At the HSE06 hybrid DFT level, the (100) surface of NiAgCu5 in I4mm (3.9 Å film) shows a net magnetic moment μ of 0.11 μ_B/atom.
According to DFT-LDA, a (110)-oriented PtTa surface in P4/nmm, no. 129 (thickness t = 14.2 Å) has a work function φ of 4.71 eV.
According to HSE06 hybrid DFT, a (100)-oriented Ge₂Mn surface in I4/mcm, no. 140 (thickness t = 11.7 Å) has a work function φ of 4.49 eV.
According to DFT (PBEsol), a (112̄0)-oriented IrKS₂ surface in R3m, no. 160 (thickness t = 12.9 Å) has a surface formation energy of 0.96 J m⁻².
According to HSE06 hybrid DFT, a (100) film of FeRh2Ge (about 8 Å thick (on the ordered crystal's own axes), with Co for the outermost Fe) (remark: doubtful) has a work function φ of 4.55 eV.
At the r2SCAN+D3(BJ) level, In at the Mg position in AgCa₄Mg in P4/mmm, no. 123 (25% In substitution) shows a density of electronic states g(E) within roughly 0.4 eV on either side of the Fermi level of 0.780 states/eV per atom.
At the r2SCAN meta-GGA level, Cl substituting for S (site 1 of 2) in Nb2S in C2/m (1 in 12) shows a lattice constant a of 13.76 Å, a b of 3.364 Å, a c-axis length of 9.177 Å, an average distance from the dopant site to its 6 nearest neighbors of 2.670 Å and a relative change in volume per atom of 0.190 %.
According to HSE06 hybrid DFT, a (110)-oriented Au₃Sn₂Sr surface in C2/m, no. 12 (thickness t = 9.2 Å) (remark: doubtful: it includes the strain energy of another functional's geometry) has a surface formation energy of 0.62 J m⁻².
According to r2SCAN meta-GGA, Mg2CdHgTe3Se in P1 has a S-wave velocity of the polycrystalline material of 1.658 km/s and a Debye temperature from elastic constants of 173.4 K.
According to r2SCAN meta-GGA, Cl at the O position (4-fold site) in AsBiMg₂O₆ in Cmcm, no. 63 (1 in every 24 substituted) (remark: doubtful: the moment doesn't fit the electron count, so bands are partly filled on this k-mesh) has a net spin magnetic moment per cell of 0.630 μ_B and a max. atomic spin moment ms of 0.042 μ_B.
According to DFT (PBEsol), a neutral Sc interstitial in Cu₂FeSc₈ in C2/m, no. 12 (33-atom supercell, referenced to the pure elements) has a formation energy E_f of 2.11 eV.
At the TASK level, AgAuSnTiTe4 in C2 shows a calculated band-gap energy of 0.23 eV.
At the HISS level, La substituting for Ti (7-fold site) in Ti5Se4 in I4/m (20% La) shows a density of electronic states g(E) within roughly 0.4 eV on either side of the Fermi level of 0.545 states/eV per atom.
According to r2SCAN+rVV10, a neutral Co monovacancy in CoCr₃ in Pm3̄n, no. 223 (32 atoms per supercell) has a density of electronic states g(E) within roughly 0.4 eV on either side of the Fermi level of 0.952 states/eV per atom, a spin polarisation in the vicinity of the Fermi level of 3.35 %, a net spin magnetic moment per cell of 17.19 μ_B and a max. atomic spin moment ms of 1.427 μ_B.
At the HSE06 hybrid DFT level, CrMoW in P4/nmm, no. 129 shows a calculated band-gap energy of 0.00 eV.
According to r2SCAN+SOC, AgBa₂In₇ in C222, no. 21 has a density of electronic states g(E) within roughly 0.4 eV on either side of the Fermi level of 0.358 states/eV per atom.
According to HSE06 hybrid DFT, a (110)-oriented ordered Cd₀.₅Hg₀.₅Te surface in I4̄2d, no. 122 (thickness t = 13.8 Å) has a surface formation energy of 0.18 J m⁻².
At the DFT (PBEsol) level, a (100)-oriented ordered In₀.₅Al₀.₅As₀.₅Sb₀.₅ surface in Pmmn, no. 59 (thickness t = 17.5 Å) shows a surface formation energy of 0.44 J m⁻².
At the AM05 level, a neutral Y vacancy in Y2ZrO5 in C2/c (32-atom cell, from the pure elements) (remark: doubtful: it includes the strain energy of another functional's geometry) shows a formation energy E_f of 13.17 eV.
According to B1WC, Sc substituting for Ta in Ba2LaTaO6 in C2/m (1 in 4) has a calculated widest gap in the density of states around EF of 4.031 eV, a net spin magnetic moment per cell of 2 μ_B and a max. atomic spin moment ms of 0.274 μ_B.
At the DFT-LDA level, a free-standing 2D crystal of ordered BiOBr₀.₅I₀.₅ in P4mm, no. 99 (2-layer slab) shows a CBM effective mass of 0.22 m₀.
According to r2SCAN meta-GGA, BaIrO₆Ru in P312, no. 149 has a net magnetic moment μ of 0.11 μ_B/atom.
At the BLYP level, a (010)-oriented ordered In₀.₅Al₀.₅Se surface in C2/c, no. 15 (thickness t = 12.1 Å) shows an ionization potential (IP) of 5.22 eV.
According to SCAN, a neutral Si monovacancy (next to 2 Ge and 2 Si) in ordered Si₀.₅Ge₀.₂₅Sn₀.₂₅ in Pmm2, no. 25 (+1.5% equibiaxial strain parallel to (001) ({001} of the underlying tetragonal lattice), 32-atom simulation cell, pure elements as reservoirs) (remark: doubtful: it includes the strain energy of another functional's geometry) has a formation energy E_f of 3.16 eV.